Simulation summary

## clean anatase TiO2 (001) slab, etch step COF2(g) → COF (on 1 O and 1 Ti) + F (on 1 Ti) (COF2 breaking its C-F bond), 1.28 nm^2 surface supercell
RPBE//r2SCAN+rVV10 results
remark: not checked against measurements; the adsorbed state is a chemically bound adduct; the path starts from an adduct; the surface is metastable, as it has a lower form
adsorption energy of the reactant in the initial state, negative when bound: -1.54 eV

## hydroxylated (101) face of α-cristobalite (SiO2) bearing 4.9 Q³ silanols per nm², etch step (*CH2)Si(CH3)3 + HF(g) → *CH3 + SiF(CH3)3(g) (HF breaking the last Si-C back bond), supercell cross-section 1.63 nm²
r2SCAN+rVV10 results
remark: not checked against measurements
energy of adsorption before reaction (negative = favourable): -0.67 eV
reaction energy from separated reactants to separated products: -1.29 eV
energy of reaction for the most favourable site examined, with reactants and products at infinite separation: -1.37 eV
reaction energy from separated reactants to adsorbed products: -1.92 eV
E_des of the gaseous product: 0.63 eV

## MgF2(110) facet, ligand transfer F* + AlCl(CH3)2 → CH3* + AlFCl(CH3), which hands CH3 to a top Mg atom (originally bonded to 5 F), 1.58 nm^2 surface supercell
ωB97M-V//r2SCAN+rVV10 results
remark: not checked against measurements
adsorption energy of the reactant in the initial state, negative when bound: -1.92 eV
reaction energy from the separated reactants to the adsorbed products, before desorption: -0.69 eV
energy of the separated products relative to the separated reactants, in the most stable surface configuration found: 1.54 eV

## fluorinated wurtzite ZnO(10-10), with 11.9 F per nm², ligand transfer F* + CH3OH → OCH3* + HF, which hands OCH3 to a top Zn atom (originally bonded to 4 F and 1 O), 1.34 nm² cell
r2SCAN+rVV10 results
remark: not checked against measurements; the surface is metastable, as it has a lower form
adsorption energy of the reactant in the initial state, negative when bound: -1.01 eV
reaction energy from the separated reactants to the separated products: -0.04 eV
reaction energy from the separated reactants to the adsorbed products, before desorption: -0.46 eV
energy to desorb the gaseous product: 0.41 eV

## bare InAs(001)-β2(2×4), reaction GaCl3(g) → GaCl2* + Cl* (dissociative adsorption) at the two atoms of one dimer (bare As and bare As), one of the top dimers, in-plane cell area 2.96 nm²
HSE06-D3(BJ)//r2SCAN+rVV10 results
remark: not checked against measurements
ΔE_ads before reaction (negative if bound): -1.93 eV
energy change on going from the separated reactants to the product: 0.13 eV
E_rxn at the most stable site found (product vs. separated reactants): -0.92 eV

## (2×2)-O/Pt(111), O at 1/4 monolayer in fcc threefold hollows, reaction Pt(MeCp)Me3 → C9H15Pt* + H* (dissociative adsorption), periodic surface cell, 1.07 nm²
RPBE//r2SCAN+rVV10 results
remark: not checked against measurements; its electronic state is in doubt
ΔE_ads before reaction (negative if bound): 0.40 eV
energy change on going from the separated reactants to the product: 0.92 eV
E_rxn at the most stable site found (product vs. separated reactants): 0.13 eV

## slab of Ge(111) whose top-layer atoms are each capped with one H, etch step (*Ge)SiH3 + HF(g) → *GeH + SiH3F(g) (HF breaking the last Si-Ge back bond), supercell cross-section 1.25 nm²
RPBE//r2SCAN+rVV10 results
remark: not checked against measurements
energy of adsorption before reaction (negative = favourable): 0.02 eV
reaction energy from separated reactants to separated products: -0.92 eV
reaction energy from separated reactants to adsorbed products: -0.77 eV
E_des of the gaseous product: -0.15 eV

## a-Al2O3 with an areal fluorine density of 7.2×10¹⁴ cm⁻², ligand transfer F* + SiBr4 → Br* + SiFBr3, which hands Br to a top Al atom (originally bonded to 2 O and 2 F), 1.11 nm^2 surface supercell
HSE06-D3(BJ)//r2SCAN+rVV10 results
remark: not checked against measurements; one patch of a glass that a learned potential made; the surface is metastable, as it has a lower form
adsorption energy of the reactant in the initial state, negative when bound: -0.85 eV
reaction energy from the separated reactants to the separated products: -0.31 eV
reaction energy from the separated reactants to the adsorbed products, before desorption: -0.85 eV
energy to desorb the gaseous product: 0.54 eV

## clean GaAs(001)-c(4×4)α, reaction Ga(C2H5)3(g) → Ga(C2H5)2* + C2H5* (dissociative adsorption; Ga(C2H5)2 goes to the As atom and C2H5 to the Ga atom) at the two atoms of one dimer (bare Ga and bare As), the dimer is the middle one of its block, 1.28 nm² cell
r2SCAN+rVV10 results
remark: not checked against measurements
ΔE_ads before reaction (negative if bound): -0.93 eV
energy change on going from the separated reactants to the product: -1.60 eV

## Si3N4 (amorphous, surface F: 4.3 nm⁻², surface NH: 4.3 nm⁻²), etch step (*N)2SiF2 + ClF3(g) → (*N)SiF3 + *N(ClF2) (ClF3 breaking the Si-N back bond; once the site has reacted with 1 HF), Si site with initial bond lengths Si-F 1.58, 1.58 Å and Si-N 1.72, 1.74 Å, breaking the 1.72 Å bond, 1.16 nm² cell
r2SCAN+rVV10 results
remark: not checked against measurements; one patch of a glass that a learned potential made; one site of one small amorphous model; the surface is metastable, as it has a lower form
energy of adsorption before reaction (negative = favourable): -0.66 eV
reaction energy E_rxn of product formation at the best site located, referenced to infinitely separated reactants: -2.54 eV

## unterminated amorphous InGaZnO4, reaction SiCl4 → SiCl3* + Cl* (dissociative adsorption), slab area 1.16 nm² per cell
RPBE//r2SCAN+rVV10 results
remark: not checked against measurements; one patch of a glass that a learned potential made
pre-reaction adsorption energy (negative = energetically favorable): 0.44 eV
relative energy of the product (non-interacting reactants taken as zero): -1.19 eV
reaction energy from infinitely separated reactants to the product, best site found: -1.67 eV

## 3C-SiC(001)-2×1 with H on all other surface sites, reaction Si2H6(g) → SiH3* + SiH3* (dissociative adsorption) at the two atoms of one dimer (bare Si and bare Si), periodic surface cell, 1.52 nm²
RPBE//r2SCAN+rVV10 results
remark: not checked against measurements
ΔE_ads before reaction (negative if bound): 0.08 eV
energy change on going from the separated reactants to the product: -1.83 eV